First-principles data

Formula	Space group	Theory	Electron band mass [m₀]
ordered Na2Se0.75S0.25	Pm-3m, #221	GGA-PBEsol	0.24
KLaSSe	R3m	HSE	0.60